Computed values

Q: What does RPBE on r2SCAN+rVV10 geometries give for one Mo atom on free-standing monolayer 1H-MoTe2 with one Mo vacancy (remark: not checked against measurements; a trap on the path costs more to leave; leaving the opening costs more)?
A: The ΔE‡ for passage through the sheet, relative to the landing site is 0.36 eV.